Fe<sub>2</sub>CoNi (space group Pmmm, #47), ruthenium on the cobalt site (Ru<sub>Co</sub>), 12.5% Ru by GGA-PBEsol => DOS within ~0.4 eV of E<sub>F</sub> 1.203 states/eV per atom, spin polarisation near the Fermi level -13.88 %, total spin moment per cell 51.9 Bohr magnetons, largest local magnetic moment (spin contribution) 2.403 Bohr magnetons
NbWS<sub>2</sub>Te<sub>2</sub>, tantalum on the niobium site (Ta<sub>Nb</sub>) in a sheet, 25% Ta by r²SCAN => DOS within ~0.4 eV of E<sub>F</sub> 0.544 states/eV per atom
YFe2Si2 (space group I4/mmm) by AM05 (remark: doubtful) => DOS within ~0.4 eV of E<sub>F</sub> 0.832 states/eV per atom
NiAs-type chromium monotelluride by r²SCAN => DOS within ~0.4 eV of E<sub>F</sub> 0.454 states/eV per atom, spin polarisation near the Fermi level 55.43 %, largest local magnetic moment (spin contribution) 3.483 Bohr magnetons [observed: ordered moment 2.45 μB (NiAs type, for Cr)]